Computed values

| crystal | space group | system | measured | theory | result |
|---|---|---|---|---|---|
| Sn3STe2 | I4/mmm | - | - | r2SCAN | density ρ 5.965 g cm⁻³; nearest-neighbor distance averaged over all atoms 2.994 Å; length of lattice vector a 4.399 Å; c lattice constant 18.51 Å; average of the 6 shortest interatomic distances from the Sn site 3.107 Å |
| NbW2Si6 | C222 | - | - | PBE | density ρ 8.332 g cm⁻³; nearest-neighbor distance averaged over all atoms 2.560 Å; length of lattice vector a 4.710 Å; b-axis length 8.100 Å; c lattice constant 6.573 Å; average of the 10 shortest interatomic distances from the W site 2.659 Å |
| Co4PtGe | P-6m2 | - | - | PBEsol | density ρ 11.62 g cm⁻³; nearest-neighbor distance averaged over all atoms 2.386 Å; length of lattice vector a 4.072 Å; c lattice constant 5.012 Å; average of the 11 shortest interatomic distances from the Pt site 2.543 Å |
| CuAlSb2P2 | C2 | - | - | PBEsol | density ρ 5.266 g cm⁻³; nearest-neighbor distance averaged over all atoms 2.395 Å; length of lattice vector a 10.69 Å; b-axis length 4.307 Å; c lattice constant 6.996 Å; angle β between the conventional lattice vectors a and c 129.2 deg |
| NaBe2BO3F2 | R32 | - | - | PBE | density ρ 2.284 g cm⁻³; nearest-neighbor distance averaged over all atoms 1.593 Å; length of lattice vector a 4.428 Å; average of the 6 shortest interatomic distances from the Na site 2.685 Å |
| Fe2PtNi5 | Pmmm | - | - | PBE | density ρ 10.53 g cm⁻³; nearest-neighbor distance averaged over all atoms 2.519 Å; length of lattice vector a 3.624 Å; b-axis length 3.624 Å; c lattice constant 7.209 Å; average of the 12 shortest interatomic distances from the Pt site 2.592 Å |
| Zr2TaMoSi4 | Pmm2 | - | - | PBEsol | density ρ 7.220 g cm⁻³; nearest-neighbor distance averaged over all atoms 2.588 Å; length of lattice vector a 3.618 Å; b-axis length 7.372 Å; c lattice constant 4.929 Å; average of the 12 shortest interatomic distances from the Zr site 2.939 Å |
| Ag2Ga2SSe3 | P3m1 | - | - | PBE+D3(BJ) | density ρ 5.839 g cm⁻³; nearest-neighbor distance averaged over all atoms 2.500 Å; length of lattice vector a 3.626 Å; c lattice constant 15.59 Å; average of the 4 shortest interatomic distances from the Ag site 2.640 Å |
| WSiAs | P4/nmm | - | - | PBE | density ρ 10.12 g cm⁻³; nearest-neighbor distance averaged over all atoms 2.579 Å; length of lattice vector a 3.490 Å; c lattice constant 7.724 Å; average of the 9 shortest interatomic distances from the W site 2.659 Å |
| Cd4Te3Se | P-43m | - | - | r2SCAN | density ρ 5.631 g cm⁻³; nearest-neighbor distance averaged over all atoms 2.746 Å; length of lattice vector a 6.453 Å; average of the 4 shortest interatomic distances from the Cd site 2.796 Å |
| fluorite-type SiO2 | - | - | SiO2 (hexagonal): density 2650 kg/m³, or 2.65 g/cm³ (298 K) | r2SCAN | density ρ 4.290 g cm⁻³; nearest-neighbor distance averaged over all atoms 1.962 Å; length of lattice vector a 4.531 Å; shortest interatomic distance involving Si 1.962 Å |
| ordered Al0.2Sc0.8N | I4/m | - | - | PBEsol | density ρ 4.318 g cm⁻³; nearest-neighbor distance averaged over all atoms 2.154 Å; length of lattice vector a 6.938 Å; c lattice constant 4.423 Å; average of the 6 shortest interatomic distances from the Al site 2.155 Å |
| In2GaBAs4 | Pm | - | - | PBEsol | density ρ 5.603 g cm⁻³; nearest-neighbor distance averaged over all atoms 2.315 Å; length of lattice vector a 6.517 Å; b-axis length 3.939 Å; c lattice constant 7.041 Å; angle β between the conventional lattice vectors a and c 90.03 deg |
| B1 ZrN | - | biaxially strained by +2% in the (001) plane | unstrained ZrN (Fm-3m): density 7.35 g/cm³ (theoretical full density) | PBEsol | density ρ 7.176 g cm⁻³; nearest-neighbor distance averaged over all atoms 2.260 Å; shortest N nearest-neighbour distance 2.260 Å; maximum distance from N to its first-shell neighbors 2.321 Å; strain perpendicular to the (001) plane -0.706 % |
| Mg3PbF8 | Cmmm | - | - | PBE | density ρ 4.882 g cm⁻³; nearest-neighbor distance averaged over all atoms 2.163 Å; length of lattice vector a 7.798 Å; b-axis length 10.94 Å; c lattice constant 3.445 Å; average of the 8 shortest interatomic distances from the Mg site 2.232 Å |
| MgCdZn2O4 | Ima2 | - | - | PBEsol | density ρ 5.109 g cm⁻³; nearest-neighbor distance averaged over all atoms 1.978 Å; length of lattice vector a 6.618 Å; b-axis length 7.866 Å; c lattice constant 8.278 Å |
| scheelite YNbO4 | - | - | density 5.7 g/cm³ (fergusonite, tetragonal, natural mineral), a = 5.16, c = 10.91 Å (scheelite) | PBEsol | density ρ 5.616 g cm⁻³; nearest-neighbor distance averaged over all atoms 1.948 Å; length of lattice vector a 5.170 Å; c lattice constant 10.88 Å; average of the 4 shortest interatomic distances from the Nb site 1.874 Å |
| PdPt3Si4 | Amm2 | - | - | PBEsol | density ρ 11.71 g cm⁻³; nearest-neighbor distance averaged over all atoms 2.431 Å; length of lattice vector a 3.397 Å; b-axis length 6.782 Å; c lattice constant 9.896 Å; average of the 6 shortest interatomic distances from the Pt site 2.511 Å |
| FeNi | R-3m | - | FeNi (tetrataenite, P4/mmm): density 8.28 g/cm³ | PBEsol | density ρ 8.844 g cm⁻³; nearest-neighbor distance averaged over all atoms 2.470 Å; length of lattice vector a 2.470 Å; c lattice constant 12.21 Å; average of the 12 shortest interatomic distances from the Ni site 2.478 Å |
| CoPd | R-3m | - | - | PBE | density ρ 10.27 g cm⁻³; nearest-neighbor distance averaged over all atoms 2.648 Å; length of lattice vector a 2.679 Å; c lattice constant 12.90 Å; average of the 12 shortest interatomic distances from the Co site 2.664 Å |
| HfAl | P4/mmm | - | HfAl (Bf type, Cmcm): density 8.97 g/cm³ (powder, directly measured density) | r2SCAN | density ρ 9.210 g cm⁻³; nearest-neighbor distance averaged over all atoms 2.961 Å; length of lattice vector a 2.989 Å; c lattice constant 4.146 Å; average of the 12 shortest interatomic distances from the Hf site 2.970 Å |
| Cu7Ni | Fm-3m | -2.4% biaxial strain in the (001) plane | - | PBEsol | density ρ 9.495 g cm⁻³; nearest-neighbor distance averaged over all atoms 2.451 Å; shortest Ni nearest-neighbour distance 2.451 Å; maximum distance from Ni to its first-shell neighbors 2.522 Å; strain perpendicular to the (001) plane 3.244 % |
| ordered Si0.5Sn0.5 | Imm2 | - | - | PBE | density ρ 4.388 g cm⁻³; nearest-neighbor distance averaged over all atoms 2.568 Å; length of lattice vector a 4.247 Å; b-axis length 4.297 Å; c lattice constant 18.27 Å; average of the 4 shortest interatomic distances from the Sn site 2.682 Å |
| BaCa2Bi2 | Cmc21 | - | - | PBEsol | density ρ 5.816 g cm⁻³; nearest-neighbor distance averaged over all atoms 3.235 Å; length of lattice vector a 5.221 Å; b-axis length 19.39 Å; c lattice constant 7.170 Å; mean radius of the first coordination shell around the bismuth site 3.349 Å |